[Mn(C₂H₄O₇P₂)(H₂O)₄]2- in aqueous media, octahedral, sextet, ligand bound by 2 phosphoryl O, protonated at alcohol O; ligand, in any protonation state: 1-hydroxyethane-1,1-diphosphonate
functional: B3LYP-D4/C-PCM with no outer waters
maximum harmonic frequency ω_max: 3835 1/cm

corundum (Al₂O₃), P substitutional on Al, lowest-energy structure taken separately for each charge
functional: DFT-r2SCAN
remark: the supercell may bias an open shell's anisotropy; not checked against measurements
min eig(Pij), elastic dipole tensor, q = -1, EF − E_VBM = 0 (positive for expansion): 8.7 eV
intermediate principal value of the elastic dipole tensor (positive = expansive) for charge state -1, Fermi level at the VBM: 21.4 eV
largest principal value of the elastic dipole tensor in charge state -1 with the Fermi level at the VBM (positive for lattice expansion): 21.4 eV

pre-abstraction complex for IrH(CO)₄ + OH → Ir(CO)₄ + H₂O (gas phase), S = 1/2
functional: ωB97X-D3(BJ)
d(Ir–H) for the bond broken by the reaction: 1.61 Å
MBO of the Ir–H bond that breaks in the reaction: 0.78
distance between the O and H atoms that become bonded in the reaction: 3.08 Å
Mayer bond order of the new O–H bond made by the reaction: 0.00

amorphous-phase InGaZnO₄, In atom (bonded to 5 O; 3.98 Å from the defect) at interstitial H (charge -1; as a hydroxyl; nearest metals Zn at 2.4 Å, Ga at 2.4 Å, Zn at 2.5 Å, In at 2.7 Å and In at 2.8 Å)
functional: DFT-r2SCAN
remark: such values missed their lab check, which had only other elements; a learned potential made the glass; metals trap two of the electrons, and in HSE06 such forms are almost never as stable as charge +1
¹¹⁵In NQCC (C_Q): 235 MHz
quadrupole asymmetry parameter η: 0.66

amorphous Ta₂O₅ with 4.7 OH/nm², reaction HfCp(NMe2)3 → Hf(C5H5)(NMe2)2* + NMe2* (HfCp(NMe2)3 = (cyclopentadienyl)tris(dimethylamido)hafnium), 1.27 nm² surface unit cell, gas-phase pressure of 10 Pa
functional: transition-state theory on ωB97M-V//r2SCAN+rVV10
remark: r2SCAN+rVV10 missed its lab check on sticking probabilities; one patch of a glass that a learned potential made; the product can fall back, so it assumes a further step that takes 1 s; the slab has a lower form; with estimated vibrations
log10 of the site-normalized net reaction rate in s⁻¹ at 150 °C, with competing channels neglected: -0.9
log10 of the site-normalized net reaction rate in s⁻¹ at 250 °C, with competing channels neglected: -0.7
log10 of the site-normalized net reaction rate in s⁻¹ at 350 °C, with competing channels neglected: -2.0
log10 of the site-normalized net reaction rate in s⁻¹ at 450 °C, with competing channels neglected: -4.2

Mo(PF₂)(PF₃)₂ adsorbate on Mo(110)
functional: optB88-vdW//rev-vdW-DF2
remark: the same calculation in rev-vdW-DF2 missed its lab check
formation energy relative to Mo(s), HF(g), PH₃(g) and H₂(g): -7.44 eV

otherwise H-covered 4H-SiC(0001) with bilayer steps, reaction PH3(g) → PH2* + H* (dissociative adsorption) at two neighbouring atoms of a step's edge (bare C and bare C), 2.62 nm² cell
functional: ωB97M-V//r2SCAN+rVV10
remark: r2SCAN+rVV10 missed its lab check on barriers; a spin crossing wasn't calculated
Ea from the adsorbed state: 0.23 eV
transition-state energy relative to the separated reactants: -1.56 eV
energy barrier of the reverse step: 2.37 eV

monoclinic HfO₂(001) after amination, with bridge-bonded NH₂ at 3.8 nm⁻² and bridge-bonded OH at 3.8 nm⁻², surface O atom (bonded to H and 2 Hf; donating an H bond to Br; 0.4 Å below the adsorbate-free surface's top heavy atom) beside reacted HBr (split into Br (on Hf) and H (on O)), 0.95 nm⁻² coverage
functional: r2SCAN+rVV10
remark: the surface is metastable, as it has a lower form; other products may be lower
interatomic distance between bonded O and H atoms: 0.98 Å
smallest bonded O–Hf distance: 2.05 Å
max. O-Hf bond distance: 2.14 Å
H-bond distance between its own H and the accepting Br atom: 2.22 Å

wurtzite AlN with 8.33% Mg and 8.33% Ge on the cation sublattice, fully relaxed, single Al₄₀Mg₄Ge₄N₄₈ SQS
functional: r2SCAN+rVV10
effective CN of N: 3.9
d_mean(N), bond length: 1.895 Å

a free-standing (100) film of 8 cation layers cut from rock salt (Fm-3m) MgO, 2×2 cell, with 1 × (O replaced by 2 Cl) on each face per 35 Å² cell
functional: r2SCAN+rVV10
remark: not checked against measurements
mean bond distance from surface Cl to its 2 nearest-neighbor cations: 2.48 Å
mean Bader charge qB of μ_2-Cl at the surface: -0.85 e
mean bond distance from surface Cl to its 4 nearest-neighbor cations: 2.48 Å
mean Bader charge qB of μ_4-Cl at the surface: -0.87 e
mean bond distance from surface O to its 5 nearest-neighbor cations: 2.06 Å
mean Bader charge qB of μ_5-O at the surface: -1.65 e

monoclinic HfO₂(010) sandwiched between TiN(001) electrodes, O atom (bonded to 3 Hf at 2.01 to 2.25 Å; 2.8 Å from the defect's centre; 3.0 Å into the monoclinic HfO2(010) from the electrode's outer plane) at a Ti vacancy (in the electrode's outer plane) in a stack
functional: PBEsol ΔSCF on r2SCAN geometries
remark: atoms' shifts narrowly missed their lab check; one small model of the interface; the stack has a lower, rebuilt form
O 1s core-level shift relative to the same atom in the defect-free structure: -0.08 eV
O 1s core-level shift in the initial-state approximation, with respect to the same atom in the absence of the defect: -0.38 eV
final-state contribution to the O 1s core-level shift relative to the same atom without the defect: 0.30 eV

distorted, bare (100) slab of cubic TaN, C atom (in C3H5O2; bonded to 2 O and C) of reacted EtCOOH (split into C3H5O2 (on Ta) and H (on Ta)), 0.65 nm⁻² coverage
functional: r2SCAN ΔSCF on r2SCAN+rVV10 geometries
remark: its lab check passed, but had no case like this; the thin slab distorts; the surface is metastable, as it has a lower form; the slab is probably too thin, so it may be 0.4 eV off; other products may be lower
binding energy Eb of the carbon 1s level with respect to the Fermi energy after calibration to one experimental line: 287.63 eV

individual Sc atom on free-standing graphene with a pore-6 defect (six atoms of one ring removed) and 6 N substitutionals on the rim sites
functional: r2SCAN+rVV10
remark: this method missed its lab check
Eb at the lowest-energy site, relative to the free atom (positive = bound): 7.46 eV
energy of the Sc atom at its global minimum site, bulk Sc as reference: -3.26 eV
lowest-energy-site energy with respect to an adatom on the pristine monolayer: -5.90 eV

SeOF⁻(g) → SeF(g) + O⁻(g)
functional: ωB97M-V//ωB97X-D3(BJ)
remark: not checked against measurements
dissociation energy at 0 K: 4.54 eV

a single Mo adatom on Ta(110) with Pb in a quarter of its top layer
functional: r2SCAN+rVV10
remark: not checked against measurements; the adatom is metastable, as it's lower once it enters or rearranges the surface; the added element's arrangement is assumed
ΔE_hop, easy direction: 1.310 eV
exchange diffusion barrier with a surface atom: 0.668 eV

reaction CuO(dmap)* → Cu(dmap)* + O* on Cu(111), dmap: 1-dimethylamino-2-propoxide
functional: harmonic transition-state theory on r2SCAN+rVV10//rev-vdW-DF2
remark: the same calculation in rev-vdW-DF2 missed its lab check on barriers; the saddle has no imaginary mode on a rigid slab
base-10 logarithm of the forward reaction rate constant in s⁻¹ at 200 °C: 9.1
base-10 logarithm of the forward reaction rate constant in s⁻¹ at 300 °C: 9.7
base-10 logarithm of the forward reaction rate constant in s⁻¹ at 400 °C: 10.1
log10 of the reverse rate constant in s⁻¹ at 300 °C, per site at unit coverages: 11.5

Σ17 (334)[1-10] symmetric tilt grain boundary in bcc W
functional: PBEsol + SOC + Landauer transport
remark: the same calculation in r2SCAN missed its lab check
area-specific resistance: 1.37 fΩ m²
average reflection probability R: 51.9 %
Landauer conductance per unit area: 0.3796 ×10¹⁵ S/m²

rearranged amorphous SiO₂ surface with free OH at an adsorbed HF coverage of 2.8 nm⁻², reaction HF(g) → HF(surface, split or whole), periodic surface cell, 1.45 nm² in area
functional: HSE06//r2SCAN+rVV10
remark: not checked against measurements; a rebuilt layer, which a real surface needn't reach; its edge-sharing tetrahedra may be unusually reactive; one patch of a glass that a learned potential made
average ΔE of reaction over the coverage range from zero to the present coverage: -1.57 eV
coverage-averaged reaction energy, 1.4 nm⁻² → this coverage: -1.24 eV

the gas-phase dissociative electron attachment e⁻ + MnO(OH)2 → MnO(OH) + OH⁻
functional: r2SCAN-D4//ωB97X-D3(BJ)
remark: not checked against measurements
0 K thermochemical limit for the reaction: 2.18 eV

vacuum-separated Hf₀.₅Zr₀.₅O₂ (001) slab containing 6 cation layers and constructed from the monoclinic structure (space group P21/c), alternating Hf/Zr planes, (1×2) surface cell, no adsorbates
functional: one-shot HSE06 on r2SCAN+rVV10 orbitals and geometries
remark: not checked against measurements
γ_surf (mean of both faces): 1.43 J/m2
excess energy over the monoclinic bulk crystal (space group P21/c): 394.7 meV per cation
bulk energy difference ΔE, parent phase minus monoclinic (P21/c) phase: 0.1 meV per cation

gas-phase dissociation V(NMe2) → V + NMe2
functional: ωB97M-V//ωB97X-D3(BJ)
remark: not checked against measurements; a ground state's spin is unsure
BDE at 0 K: 2.78 eV

homogeneous gas reaction SiH(CH₃)₃ + H → Si(CH₃)₃ + H₂ (abstraction by H)
functional: transition-state theory with Eckart tunneling on ωB97M-V//ωB97X-D3(BJ)
remark: a lower saddle may exist
log10 k_HPL at 100 °C (k in cm³/molecule/s): -12.1
log10 k_HPL at 200 °C (k in cm³/molecule/s): -11.7
log10 k_HPL at 300 °C (k in cm³/molecule/s): -11.4
log10 k_HPL at 400 °C (k in cm³/molecule/s): -11.2

amorphous In-Ga-Zn-O (In:Ga:Zn = 1:2:1), O atom (bonded to 2 In and 2 Ga; to 1 In and 2 Ga without the defect; 2.58 Å from the defect) at interstitial H (charge -1; as H on metal; nearest metals Ga at 1.6 Å, Ga at 2.4 Å, Ga at 2.7 Å, Ga at 2.8 Å and Zn at 3.4 Å)
functional: HSE06 on r2SCAN geometries
remark: such values missed their lab check; a learned potential made the glass; usually not the lowest form at this charge
¹⁷O NMR quadrupolar coupling parameter C_Q: -3.89 MHz

gas-phase reaction Cu(P(CH3)3)Cp → Cu(P(CH3)3) + Cp
functional: r2SCAN-D4//PBE0-D3(BJ)
remark: not checked against measurements
enthalpy of reaction at 298 K: 358.2 kJ/mol

indium gallium oxide (amorphous, 1 In per 5 Ga), O atom (bonded to 3 Ga at 1.81 to 1.93 Å) (the lower in coupling of 2 such), undefected host, quenched structure no. 2
functional: HSE06 on r2SCAN geometries
remark: such values missed their lab check; a learned potential made the glass
¹⁷O NMR quadrupolar coupling parameter C_Q: 4.06 MHz

aqueous equilibrium [Ge(OH)5]⁻ + C6H6O2 ⇌ [Ge(C6H4O2)(OH)3]⁻ + 2 H2O, ligand, in any protonation state: catecholate
functional: ωB97M-V/SMD//B3LYP-D4 with no outer waters
remark: not checked against measurements, and ωB97M-V/SMD's mean absolute error on binding constants is 8.1 log units
decimal logarithm of the equilibrium constant K at 25 °C: 8.5
standard Gibbs free energy of reaction at 25 °C: -48.5 kJ/mol

2×1-reconstructed Si(100) slab with both atoms of every dimer singly H-terminated, C atom (in C2H6Ga; bonded to 3 H and Ga; one of 2 alike) of reacted GaMe3 (split into C2H6Ga (on Si) and CH3 (on Si)), 0.85 nm⁻² coverage
functional: r2SCAN on r2SCAN+rVV10 geometries
remark: other products may be lower
ground-state partial charge on C from Bader analysis: -0.43 e
q_Bader(C) with the core hole (hole charge included): -1.24 e
change in adsorbate Bader electron population from the ground state to the core-hole state (overestimates electron transfer): 0.35

amorphous In-Ga-Zn-O (In:Ga:Zn = 2:1:1), O atom (bonded to 2 In and 1 Ga; 3.74 Å from the defect) at interstitial H (charge -1; as H on metal; nearest metals Ga at 1.8 Å, In at 2.0 Å, Zn at 2.5 Å, In at 3.1 Å and Ga at 3.2 Å)
functional: HSE06 on r2SCAN geometries
remark: such values missed their lab check; a learned potential made the glass; usually not the lowest form at this charge
¹⁷O NMR quadrupolar coupling parameter C_Q: 4.55 MHz

gas-phase dissociative ionization e⁻ + S(OH)(OiPr) → S(OH) + OiPr⁺ (rearranged) + 2 e⁻
functional: CCSD(T)//ωB97X-D3(BJ)
remark: not checked against measurements
0 K thermochemical limit for the reaction: 8.52 eV

MoSi2 in I4/mmm, C11b structure, under a constant hydrostatic pressure of 8 GPa, in shear on (110) along [1-11], other stresses relaxed, stress and strain counted from the hydrostatic state
functional: DFT-r2SCAN
true (Cauchy) shear stress when sheared by 1.4%: 2.94 GPa
true (Cauchy) shear stress when sheared by 3.5%: 7.30 GPa
true (Cauchy) shear stress when sheared by 7%: 14.2 GPa
true (Cauchy) shear stress when sheared by 10.5%: 20.6 GPa
true (Cauchy) shear stress when sheared by 14%: 25.9 GPa
true (Cauchy) shear stress when sheared by 17.5%: 30.1 GPa

Nb3Si in I-4, r2SCAN structure
functional: HSE06 + Boltzmann transport with a constant mean free path
remark: the same calculation in r2SCAN missed its lab check
Hall carrier density at 295 K from the absolute value of the average Hall coefficient: 2.06 ×10²² cm⁻³
Hall mobility at 295 K divided by the mean free path in nm: 0.756 cm²/(V s)

Cu₃Al in #59, O interstitial, axes labelled so that a is shorter than b
functional: DFT-r2SCAN
remark: not checked against measurements
formation energy relative to the most stable O site in the extreme Cu-rich limit, where a native defect has zero formation energy: 0.00 eV
formation energy relative to the most stable O site in the extreme Al-rich limit, where a native defect has zero formation energy: 0.11 eV
defect formation energy relative to the lowest-energy O site, with chemical potentials halfway between their extremes: 0.02 eV